Computed values

crystal	symmetry	case	theory	remark	result
α-CaF₂	-	oxygen atom occupying a fluorine lattice site paired with an oxygen atom occupying a fluorine lattice site, most stable geometry for each charge state	hybrid DFT (HSE06)	the supercell may bias an open shell's anisotropy; not checked against measurements	change in charged-state formation energy at E_F = VBM, q = +2, hydrostatic ΔV/V = -1.5% 122 meV; change in charged-state formation energy at E_F = VBM, q = +2, hydrostatic ΔV/V = +1.5% -122 meV; change in defect formation energy at -2% biaxial strain in the (001) plane, most favorable orientation, charge state +2, Fermi level at the VBM 342 meV; change in defect formation energy at +2% biaxial strain in the (001) plane, most favorable orientation, charge state +2, Fermi level at the VBM -47 meV; formation energy at -1% strain under [110] uniaxial stress relative to the unstrained crystal, charge state +2, energetically most favourable orientation, Fermi level at the valence band maximum 2 meV; formation energy at +1% strain under [110] uniaxial stress relative to the unstrained crystal, charge state +2, energetically most favourable orientation, Fermi level at the valence band maximum -47 meV
α-Al₂O₃	-	lanthanum atom occupying an aluminum lattice site, most stable geometry for each charge state	hybrid DFT (HSE06)	not checked against measurements	ΔE^f (q = 0, hydrostatic, ΔV/V_0 = -1.5%) 439 meV; ΔE^f (q = 0, hydrostatic, ΔV/V_0 = +1.5%) -429 meV; ΔE_form (-2% biaxial strain, (001) plane, q = 0) 1267 meV; ΔE_form (+2% biaxial strain, (001) plane, q = 0) -1177 meV; change in defect formation energy at -1% strain under uniaxial stress along [100] for charge state 0, most favorable orientation 215 meV; change in defect formation energy at +1% strain under uniaxial stress along [100] for charge state 0, most favorable orientation -213 meV
4H-SiC	-	sulfur atom occupying a carbon lattice site paired with an arsenic atom occupying a silicon lattice site, most stable geometry for each charge state	hybrid DFT (HSE06)	the pair may not be bound; not checked against measurements	change in charged-state formation energy at E_F = VBM, q = +2, hydrostatic ΔV/V = -1.5% 290 meV; change in charged-state formation energy at E_F = VBM, q = +2, hydrostatic ΔV/V = +1.5% -284 meV; E_form(ε_biax = -2%) − E_form(ε_biax = 0), (001) plane, q = +2, E_F = E_V 825 meV; E_form(ε_biax = +2%) − E_form(ε_biax = 0), (001) plane, q = +2, E_F = E_V -463 meV; formation energy at -1% strain under [100] uniaxial stress relative to the unstrained crystal, charge state +2, energetically most favourable orientation, Fermi level at the valence band maximum 264 meV; formation energy at +1% strain under [100] uniaxial stress relative to the unstrained crystal, charge state +2, energetically most favourable orientation, Fermi level at the valence band maximum -58 meV
zinc-blende InP	F-43m	S on P's site next to a vacancy of In, in its lowest form at each charge	hybrid DFT (HSE06)	-	change in charged-state formation energy at E_F = VBM, q = -2, hydrostatic ΔV/V = -1.5% -132 meV; change in charged-state formation energy at E_F = VBM, q = -2, hydrostatic ΔV/V = +1.5% 105 meV; change in defect formation energy at -2% biaxial strain in the (001) plane, most favorable orientation, charge state -2, Fermi level at the VBM -340 meV; change in defect formation energy at +2% biaxial strain in the (001) plane, most favorable orientation, charge state -2, Fermi level at the VBM -150 meV; formation energy at -1% strain under [110] uniaxial stress relative to the unstrained crystal, charge state -2, energetically most favourable orientation, Fermi level at the valence band maximum -149 meV; formation energy at +1% strain under [110] uniaxial stress relative to the unstrained crystal, charge state -2, energetically most favourable orientation, Fermi level at the valence band maximum -38 meV
zinc-blende GaAs	-	gallium-site vacancy paired with a sulfur atom occupying an arsenic lattice site, most stable geometry for each charge state	hybrid DFT (HSE06)	-	change in charged-state formation energy at E_F = VBM, q = -1, hydrostatic ΔV/V = -1.5% -114 meV; change in charged-state formation energy at E_F = VBM, q = -1, hydrostatic ΔV/V = +1.5% 92 meV; change in defect formation energy at +2% biaxial strain in the (001) plane, most favorable orientation, charge state -1, Fermi level at the VBM -64 meV; formation energy at -1% strain under [110] uniaxial stress relative to the unstrained crystal, charge state -1, energetically most favourable orientation, Fermi level at the valence band maximum -148 meV; formation energy at +1% strain under [110] uniaxial stress relative to the unstrained crystal, charge state -1, energetically most favourable orientation, Fermi level at the valence band maximum -24 meV
zinc-blende ZnS	F4̄3m, no. 216	sulfur-site vacancy paired with a chlorine atom occupying a sulfur lattice site, most stable geometry for each charge state	hybrid DFT (HSE06)	not checked against measurements	change in charged-state formation energy at E_F = VBM, q = +1, hydrostatic ΔV/V = -1.5% -53 meV; change in defect formation energy at -2% biaxial strain in the (001) plane, most favorable orientation, charge state +1, Fermi level at the VBM -56 meV; change in defect formation energy at +2% biaxial strain in the (001) plane, most favorable orientation, charge state +1, Fermi level at the VBM 73 meV; formation energy at -1% strain under [110] uniaxial stress relative to the unstrained crystal, charge state +1, energetically most favourable orientation, Fermi level at the valence band maximum -15 meV; formation energy at +1% strain under [110] uniaxial stress relative to the unstrained crystal, charge state +1, energetically most favourable orientation, Fermi level at the valence band maximum 7 meV
monoclinic ZrO₂	-	hydrogen interstitial paired with a niobium atom occupying a zirconium lattice site, most stable geometry for each charge state	hybrid DFT (HSE06)	the supercell may bias an open shell's anisotropy; not checked against measurements	change in charged-state formation energy at E_F = VBM, q = -1, hydrostatic ΔV/V = -1.5% 10 meV; change in charged-state formation energy at E_F = VBM, q = -1, hydrostatic ΔV/V = +1.5% 13 meV; E_form(ε_biax = -2%) − E_form(ε_biax = 0), (001) plane, q = -1, E_F = E_V 272 meV; E_form(ε_biax = +2%) − E_form(ε_biax = 0), (001) plane, q = -1, E_F = E_V -183 meV; formation energy relative to the unstrained crystal at -1% strain under [100] uniaxial stress, charge -1, Fermi energy at the valence band edge 52 meV; formation energy relative to the unstrained crystal at +1% strain under [100] uniaxial stress, charge -1, Fermi energy at the valence band edge -54 meV
zinc-blende ZnSe	F4̄3m, no. 216	hydrogen interstitial paired with a selenium-site vacancy, most stable geometry for each charge state	hybrid DFT (HSE06)	not checked against measurements	change in charged-state formation energy at E_F = VBM, q = +1, hydrostatic ΔV/V = -1.5% 7 meV; change in charged-state formation energy at E_F = VBM, q = +1, hydrostatic ΔV/V = +1.5% -15 meV; change in defect formation energy at -2% biaxial strain in the (001) plane, most favorable orientation, charge state +1, Fermi level at the VBM -33 meV; change in defect formation energy at +2% biaxial strain in the (001) plane, most favorable orientation, charge state +1, Fermi level at the VBM 28 meV; formation energy at -1% strain under [110] uniaxial stress relative to the unstrained crystal, charge state +1, energetically most favourable orientation, Fermi level at the valence band maximum -11 meV; formation energy at +1% strain under [110] uniaxial stress relative to the unstrained crystal, charge state +1, energetically most favourable orientation, Fermi level at the valence band maximum 3 meV
wurtzite AlN	-	zirconium atom occupying an aluminum lattice site paired with a sulfur atom occupying a nitrogen lattice site, most stable geometry for each charge state	hybrid DFT (HSE06)	not checked against measurements	change in charged-state formation energy at E_F = VBM, q = +1, hydrostatic ΔV/V = -1.5% 429 meV; change in charged-state formation energy at E_F = VBM, q = +1, hydrostatic ΔV/V = +1.5% -416 meV; E_form(ε_biax = -2%) − E_form(ε_biax = 0), (001) plane, q = +1, E_F = E_V 837 meV; E_form(ε_biax = +2%) − E_form(ε_biax = 0), (001) plane, q = +1, E_F = E_V -783 meV; formation energy at -1% strain under [100] uniaxial stress relative to the unstrained crystal, charge state +1, energetically most favourable orientation, Fermi level at the valence band maximum 118 meV; formation energy at +1% strain under [100] uniaxial stress relative to the unstrained crystal, charge state +1, energetically most favourable orientation, Fermi level at the valence band maximum -164 meV
diamond (C)	-	hafnium at a substitutional site, most stable geometry for each charge state	hybrid DFT (HSE06)	-	ΔE^f (q = 0, hydrostatic, ΔV/V_0 = -1.5%) 697 meV; ΔE^f (q = 0, hydrostatic, ΔV/V_0 = +1.5%) -682 meV; ΔE_f at -2% biaxial strain in the (001) plane, lowest-energy defect orientation, q = 0 1626 meV; ΔE_f at +2% biaxial strain in the (001) plane, lowest-energy defect orientation, q = 0 -1610 meV; change in defect formation energy at -1% strain under uniaxial stress along [110] for charge state 0, most favorable orientation 272 meV; change in defect formation energy at +1% strain under uniaxial stress along [110] for charge state 0, most favorable orientation -522 meV
monoclinic Ga₂O₃	-	zirconium atom occupying a gallium lattice site paired with a nitrogen atom occupying an oxygen lattice site, most stable geometry for each charge state	hybrid DFT (HSE06)	the pair may not be bound; the supercell may bias an open shell's anisotropy; not checked against measurements	change in charged-state formation energy at E_F = VBM, q = +1, hydrostatic ΔV/V = -1.5% 178 meV; change in charged-state formation energy at E_F = VBM, q = +1, hydrostatic ΔV/V = +1.5% -175 meV; E_form(ε_biax = -2%) − E_form(ε_biax = 0), (001) plane, q = +1, E_F = E_V 438 meV; E_form(ε_biax = +2%) − E_form(ε_biax = 0), (001) plane, q = +1, E_F = E_V -337 meV; formation energy relative to the unstrained crystal at -1% strain under [100] uniaxial stress, charge +1, Fermi energy at the valence band edge 55 meV; formation energy relative to the unstrained crystal at +1% strain under [100] uniaxial stress, charge +1, Fermi energy at the valence band edge -53 meV
alpha-quartz SiO₂	-	hafnium atom occupying a silicon lattice site paired with a carbon atom occupying a silicon lattice site, most stable geometry for each charge state	hybrid DFT (HSE06)	not checked against measurements	ΔE^f (q = 0, hydrostatic, ΔV/V_0 = -1.5%) -16 meV; ΔE^f (q = 0, hydrostatic, ΔV/V_0 = +1.5%) 20 meV; ΔE_form (-2% biaxial strain, (001) plane, q = 0) -26 meV; ΔE_form (+2% biaxial strain, (001) plane, q = 0) 44 meV; change in defect formation energy at -1% strain under uniaxial stress along [100] for charge state 0, most favorable orientation -78 meV; change in defect formation energy at +1% strain under uniaxial stress along [100] for charge state 0, most favorable orientation -43 meV
zircon-type HfSiO₄	-	titanium atom occupying a hafnium lattice site paired with an aluminum atom occupying a silicon lattice site, most stable geometry for each charge state	hybrid DFT (HSE06)	not checked against measurements	change in charged-state formation energy at E_F = VBM, q = -1, hydrostatic ΔV/V = -1.5% -43 meV; change in charged-state formation energy at E_F = VBM, q = -1, hydrostatic ΔV/V = +1.5% 32 meV; E_form(ε_biax = -2%) − E_form(ε_biax = 0), (001) plane, q = -1, E_F = E_V -290 meV; E_form(ε_biax = +2%) − E_form(ε_biax = 0), (001) plane, q = -1, E_F = E_V 190 meV; formation energy at -1% strain under [100] uniaxial stress relative to the unstrained crystal, charge state -1, energetically most favourable orientation, Fermi level at the valence band maximum -68 meV; formation energy at +1% strain under [100] uniaxial stress relative to the unstrained crystal, charge state -1, energetically most favourable orientation, Fermi level at the valence band maximum 50 meV
wurtzite GaN	P6₃mc, no. 186	iron atom occupying a gallium lattice site paired with a boron atom occupying a gallium lattice site, most stable geometry for each charge state	hybrid DFT (HSE06)	not checked against measurements	change in charged-state formation energy at E_F = VBM, q = +1, hydrostatic ΔV/V = -1.5% -133 meV; change in charged-state formation energy at E_F = VBM, q = +1, hydrostatic ΔV/V = +1.5% 119 meV; E_form(ε_biax = +2%) − E_form(ε_biax = 0), (001) plane, q = +1, E_F = E_V 206 meV; formation energy at -1% strain under [100] uniaxial stress relative to the unstrained crystal, charge state +1, energetically most favourable orientation, Fermi level at the valence band maximum -40 meV; formation energy at +1% strain under [100] uniaxial stress relative to the unstrained crystal, charge state +1, energetically most favourable orientation, Fermi level at the valence band maximum 17 meV
rutile GeO₂	P4₂/mnm, no. 136	tantalum atom occupying a germanium lattice site, most stable geometry for each charge state	hybrid DFT (HSE06)	not checked against measurements	change in charged-state formation energy at E_F = VBM, q = +1, hydrostatic ΔV/V = -1.5% 175 meV; change in charged-state formation energy at E_F = VBM, q = +1, hydrostatic ΔV/V = +1.5% -165 meV; E_form(ε_biax = -2%) − E_form(ε_biax = 0), (001) plane, q = +1, E_F = E_V 258 meV; E_form(ε_biax = +2%) − E_form(ε_biax = 0), (001) plane, q = +1, E_F = E_V -216 meV; formation energy relative to the unstrained crystal at -1% strain under [100] uniaxial stress, charge +1, Fermi energy at the valence band edge 26 meV; formation energy relative to the unstrained crystal at +1% strain under [100] uniaxial stress, charge +1, Fermi energy at the valence band edge -39 meV
BN	F-43m	C on B's site next to C on N's site, in its lowest form at each charge	hybrid DFT (HSE06)	not checked against measurements	change in charged-state formation energy at E_F = VBM, q = +1, hydrostatic ΔV/V = -1.5% 24 meV; change in charged-state formation energy at E_F = VBM, q = +1, hydrostatic ΔV/V = +1.5% -25 meV; change in defect formation energy at -2% biaxial strain in the (001) plane, most favorable orientation, charge state +1, Fermi level at the VBM 57 meV; change in defect formation energy at +2% biaxial strain in the (001) plane, most favorable orientation, charge state +1, Fermi level at the VBM 58 meV; formation energy at -1% strain under [110] uniaxial stress relative to the unstrained crystal, charge state +1, energetically most favourable orientation, Fermi level at the valence band maximum 27 meV; formation energy at +1% strain under [110] uniaxial stress relative to the unstrained crystal, charge state +1, energetically most favourable orientation, Fermi level at the valence band maximum 17 meV
rhombohedral AlLaO₃	R3̄c, no. 167	hafnium atom occupying an aluminum lattice site, most stable geometry for each charge state	hybrid DFT (HSE06)	rough, as the host's stress is far from linear; not checked against measurements	change in charged-state formation energy at E_F = VBM, q = +1, hydrostatic ΔV/V = -1.5% 308 meV; change in charged-state formation energy at E_F = VBM, q = +1, hydrostatic ΔV/V = +1.5% -293 meV; E_form(ε_biax = +2%) − E_form(ε_biax = 0), (001) plane, q = +1, E_F = E_V -527 meV; formation energy relative to the unstrained crystal at -1% strain under [100] uniaxial stress, charge +1, Fermi energy at the valence band edge 147 meV; formation energy relative to the unstrained crystal at +1% strain under [100] uniaxial stress, charge +1, Fermi energy at the valence band edge -41 meV
sinoite (Si₂N₂O)	-	oxygen antisite on the nitrogen site paired with a boron atom occupying a silicon lattice site, most stable geometry for each charge state	hybrid DFT (HSE06)	the supercell may bias an open shell's anisotropy; not checked against measurements	change in charged-state formation energy at E_F = VBM, q = +1, hydrostatic ΔV/V = -1.5% -109 meV; change in charged-state formation energy at E_F = VBM, q = +1, hydrostatic ΔV/V = +1.5% 96 meV; E_form(ε_biax = -2%) − E_form(ε_biax = 0), (001) plane, q = +1, E_F = E_V -264 meV; E_form(ε_biax = +2%) − E_form(ε_biax = 0), (001) plane, q = +1, E_F = E_V 132 meV; formation energy relative to the unstrained crystal at -1% strain under [100] uniaxial stress, charge +1, Fermi energy at the valence band edge -66 meV
c-Si	-	indium at a substitutional site paired with gold at a substitutional site, most stable geometry for each charge state	hybrid DFT (HSE06)	-	change in charged-state formation energy at E_F = VBM, q = +1, hydrostatic ΔV/V = -1.5% 133 meV; change in charged-state formation energy at E_F = VBM, q = +1, hydrostatic ΔV/V = +1.5% -131 meV; change in defect formation energy at -2% biaxial strain in the (001) plane, most favorable orientation, charge state +1, Fermi level at the VBM 187 meV; change in defect formation energy at +2% biaxial strain in the (001) plane, most favorable orientation, charge state +1, Fermi level at the VBM -152 meV; formation energy at -1% strain under [110] uniaxial stress relative to the unstrained crystal, charge state +1, energetically most favourable orientation, Fermi level at the valence band maximum 77 meV; formation energy at +1% strain under [110] uniaxial stress relative to the unstrained crystal, charge state +1, energetically most favourable orientation, Fermi level at the valence band maximum -91 meV